Calculated properties

Crystal, System, Functional, Remark, Migration barrier in the easiest direction minus the bulk's [eV], "Migration barrier in the easiest direction minus the bulk's, plus the segregation energy [eV]"
diffusion of the Si self-interstitial along the coincidence interface of Si-terminated CoSi2(111) with N-terminated WC-type TaN(0001), "lattices matched 7:12 by surface cells, in-plane rotation 10.9°, TaN lattice strained to fit by -2.2% and -2.2%", r2SCAN, "this method missed its lab check; an idealized interface; a path might leave an antisite behind; the defect's lowest form includes an antisite, and might come apart; a lower structure may exist; the clean interface may be only metastable", -0.83, -2.95